Simulation summary

TaSnSe4 (P2/m) by r2SCAN+rVV10 => energy of formation -0.65 eV per atom
TaWO4 (P-421m) by r²SCAN => energy of formation -2.45 eV per atom